DFT results

- CoMo₃V₄ (space group P4/mmm), substitutional W impurity at the Mo site (W_Mo) (8-fold site), 1 of 12 replaced: PBEsol electronic DOS in a window of about ±0.4 eV centered on the Fermi energy 0.937 states/eV per atom, spin polarization P close to the Fermi level 8.21 %, total magnetization of the cell 3.882 μB, highest spin moment of any atom 0.879 μB
- AgAlZr (space group P6₃/mmc), (112̄0) slab, 6.8-Å-thick slab: MS0 (remark: doubtful: it includes the strain energy of another functional's geometry) surface formation energy 1.64 J/m²
- AlGa₅P₂Sb₄ (space group P1): r²SCAN lattice parameter along the a axis 5.906 Å, cell parameter along the b axis 5.920 Å, unit-cell parameter c 9.301 Å
- Ni3InAl2 (space group P4/mmm): PBEsol+DMFT largest long-lived d-shell local moment in the paramagnetic state 0.044 μB, largest instantaneous d-shell magnetic moment 0.942 μB, quasiparticle mass renormalisation 1.173